Ta5Fe (space group Cmmm) was studied in WC, where its electronic density of states near the Fermi level (within about 0.2 eV) equals 0.816 states/eV per atom.
Within DFT (r2SCAN), IrAgTe4 (space group P2/m) (at 1 GPa) is found to have a lowest optical phonon frequency at Γ (imaginary shown as negative) of 58.13 cm^-1.
Within TPSS, CrB-type ScSi (space group Cmcm) (-3% uniaxial strain along [010], other dimensions held) is found to have an electronic density of states near the Fermi level (within about 0.2 eV) of 0.514 states/eV per atom and a Fermi velocity averaged over the Fermi surface of 4.365 10⁵ m/s.
pyrochlore Lu2Sn2O7 was studied in MACE-MPA-0 (machine-learned potential), where its ΔH_f equals -2.76 eV atom⁻¹.
NaKTl2Br4 (space group Cmmm) was studied in DFT (r2SCAN), where its ε_∞ (isotropic average) equals 3.690 and its static refractive index n(0) averaged over directions equals 1.921.
Within hybrid DFT (HSE06), MgHfN2 (space group R-3m) (on the lattice of MgTiN2) is found to have a calculated VBM–CBM gap of 1.68 eV.
Within DFT (PBEsol), Na2InGaTe4 (space group I-4) is found to have a θ_D^el of 113.5 K.
Within DFT (PBEsol), Fr2CdTe2 (space group Ibam) (remark: doubtful) is found to have a directional harmonic mean hole mass ⟨1/m_h*⟩⁻¹ of 1.013 m_e.